Calculations on Sn2AsI (No. 26) with DFT (LDA) yield a theoretical band gap of 0.00 eV.
With TPSS, we obtain for Mn2PCl (No. 99) a largest spin moment on one atom of 3.568 μB.